When Y at the Zr position in α-ZrCr2 (1 in 8) is calculated with DFT-PBEsol (remark: doubtful: the average over energy may be far from the value at the Fermi level itself, and can even change the other way), the density of states within about 0.4 eV of the Fermi level is 0.950 states/eV per atom.